We ran r²SCAN on an O vacancy with added 2 F near the interface of monoclinic HfO2(001) on amorphous SiO2 (1.5 Å into the monoclinic HfO2 from interface 1) (remark: one site in one model; one charge is only metastable; the same calculation in HSE06 missed its lab check) and found that its thermodynamic transition level ε(0/-1) referenced to the valence band maximum of monoclinic HfO<sub>2</sub> is 4.84 eV.